DFT results

* CHCHO(a) → HCO(a) + CH(a) on the molybdenum (110) surface: rev-vdW-DF2 (remark: not checked against measurements) ΔE_rxn (species adsorbed separately) -0.55 eV
* CH3Cl* → CH3* + Cl* on Ru(0001): optB88-vdW//rev-vdW-DF2 (remark: not checked against measurements) ΔE_rxn (species adsorbed separately) -1.80 eV